DFT results

bilayer of α-In2Se3-type In2S3 (fourfold side up) on α-In2Se3-type In2S3 (fourfold side down) in AbBcA CaBbC stacking, site order: bottom to top, uppercase = anion | DFT-LDA (remark: not checked against measurements) | energy relative to AbBcA BcAaB stacking 7.62 meV per unit cell | d_int (distance between the layers' facing atomic planes) 2.834 Å | rigid-layer shear mode frequency 14.9 cm⁻¹ | out-of-plane rigid-layer mode frequency 27.5 cm⁻¹
a bilayer of α-In2Se3-type Ga2Se3 (fourfold side up) on α-In2Se3-type Ga2Se3 (fourfold side down) in AbBcA AbCcA stacking, sites lettered from the bottom, anions in capitals | rev-vdW-DF2 (remark: not checked against measurements; sensitive to the choice of valence shells) | energy relative to AbBcA BcAaB stacking 91.93 meV per unit cell | d_int (distance between the layers' facing atomic planes) 3.830 Å
bilayer of α-In2Se3-type Ga2S3 (fourfold side up) on α-In2Se3-type Ga2S3 (fourfold side down) in AbBcA AbCcA stacking, site order: bottom to top, uppercase = anion | r2SCAN+rVV10 (remark: not checked against measurements) | energy relative to AbBcA BcAaB stacking 72.59 meV per unit cell | d_int (distance between the layers' facing atomic planes) 3.794 Å